rutile TiO$_2$, titanium–oxygen divacancy (V$_\text{Ti}$–V$_\text{O}$), q = -1, S = 1/2, approximately C1 symmetry | r2SCAN on HSE06 geometries (remark: this charge is never the stable one) | total spin-up minus spin-down population of the O atoms 1.08 electrons | total spin-up minus spin-down population of the Ti atoms -0.08 electrons
sellaite (MgF$_2$), Cu interstitial defect (Cu$_\text{i}$) | r2SCAN with HSE06 band edges (remark: a lower state may be missing; an unsure finite-size correction) | ZPL position for electron capture by a center of charge +2 6.08 eV | lattice relaxation energy for electron capture by the +2 charge state 2.02 eV | mean energy of the phonons coupled to electron capture by a center of charge +2 59 meV | lower-bound Huang-Rhys factor for capture of an electron by the defect with charge +2 34.0 | classical barrier for electron capture by multiphonon emission at a center of charge +2 2.05 eV | emission FWHM at 300 K for electron capture in charge state +2 0.90 eV
reaction Rh(cod)Cp(g) + 69/2 O3(g) → Rh(s) + 13 CO2(g) + 69/2 O2(g) + 17/2 H2O(g), cod: 1,5-cyclooctadiene | rev-vdW-DF2 (remark: this method missed its lab check, putting depositions too far uphill) | ZPE-uncorrected reaction energy (electronic energies only) -117.10 eV | Gibbs free energy change at 200 °C for gaseous reactants and products each at 1 bar -130.92 eV | Gibbs free energy change at 300 °C for gaseous reactants and products each at 1 bar -133.93 eV | Gibbs free energy change at 400 °C for gaseous reactants and products each at 1 bar -136.86 eV
layered hexagonal phase of AlN with a lanthanum cation fraction of 16.7%, constrained to stay flat, on a wurtzite-phase (0001) template at +2% epitaxial strain, single quasirandom Al$_{40}$La$_8$N$_{48}$ supercell | r2SCAN+rVV10 | volume per cation 23.08 Å³ | ratio of the c to the a lattice parameter 1.469 | mean biaxial stress (tension positive) -11.0 GPa
AlN (wurtzite), Mg content 16.7% and Si content 16.7% of cation sites, (0001) film, ε$_{xx}$ = ε$_{yy}$ = -3%, single SQS cell (Al$_{32}$Mg$_8$Si$_8$N$_{48}$) | DFT (LDA) (remark: not checked against measurements) | cell parameter a 3.007 Å | c-axis lattice constant 5.044 Å
ZnInGaO4 [R3m], Na on In's site | hybrid DFT (HSE06) (remark: a charge may not be stable) | ZPL position for electron capture by a center of charge -1 2.09 eV | lattice relaxation energy for electron capture by the -1 charge state 1.02 eV | mean energy of the phonons coupled to electron capture by a center of charge -1 44 meV | lower-bound Huang-Rhys factor for capture of an electron by the defect with charge -1 23.5 | classical barrier for electron capture by multiphonon emission at a center of charge -1 0.28 eV | PL peak position for radiative electron capture by the -1 charge state 1.07 eV
amorphous oxide with a metal composition of In:Ga:Zn = 1:3:6, Ga atom (bonded to 4 O; 2.42 Å from the defect) at interstitial H (charge -1; as a hydroxyl; nearest metals Ga at 2.4 Å, Zn at 2.6 Å, In at 2.7 Å, In at 2.7 Å and Zn at 3.0 Å) | DFT (r2SCAN) (remark: not checked against measurements; a learned potential made the glass; metals trap two of the electrons, and in HSE06 such forms are almost never as stable as charge +1; without the cell's charged background, about 0.2 eV higher per unit of positive charge; with the core hole its sign may differ) | initial-state Ga 1s core-level shift (CLS) from the mean Ga binding energy in the defect-free film -0.05 eV | ΔE$_B$(Ga 1s, initial state) with respect to the same site in the defect-free cell 0.44 eV
Al$_2$O$_3$/cation-terminated In$_{0.5}$Ga$_{0.5}$As(001), In atom (bonded to 3 As at 2.68 to 2.75 Å and 1 In at 3.07 Å; 2.1 Å from the defect's centre; 6.8 Å into the In0.5Ga0.5As from the interface) at an As vacancy (charge +1; 7.9 Å into the In0.5Ga0.5As from the interface) in a stack | r2SCAN ΔSCF on HSE06 geometries (remark: atoms' shifts narrowly missed their lab check; one small model of the interface; the alloy is an ordered stand-in) | In 3d binding energy shift with respect to the same atom without the defect 0.15 eV